First-principles data

Q: What does scalar-relativistic PBE0 give for a two-atom system of uncharged Xe and Pt in free space (lowest-energy state found, zero impact parameter, as a function of c.m. collision energy) (remark: not checked against measurements)?
A: The r_min at 300 eV is 1.030 Å, the r_min at 1000 eV is 0.772 Å and the r_min at 3000 eV is 0.568 Å.